Simulation summary

aqueous-phase [In(C3H7NO2)(OH)(H2O)4]2+, octahedral, singlet, ligand bound by 1 carboxyl O, protonated at amine N; ligand, in any protonation state: L-alaninate | B3LYP-D4/C-PCM with no outer waters | O-H bond length of the most positive H 0.973 Å | zero-point energy 582.9 kJ/mol | coordination number of In 6
aqueous [VO(C3H3O4)(C3H4O4)(OH)]⁺, distorted octahedral, singlet, ligand bound by 4 carboxyl O, protonated at carboxyl O ×3; ligand, in any protonation state: malonate | B3LYP-D4/C-PCM with no outer waters | O-H bond length of the most positive H 0.980 Å | zero-point energy 429.6 kJ/mol | coordination number of V 6
[Mn(C4H3O6)(H2O)3]⁻ in aqueous solution, octahedral, sextet, ligand bound by 1 alcohol O and 2 carboxyl O, protonated at alcohol O; ligand, in any protonation state: L-tartrate | B3LYP-D4/C-PCM with no outer waters | O-H bond length of the most positive H 0.971 Å | zero-point energy 394.0 kJ/mol | coordination number of Mn 6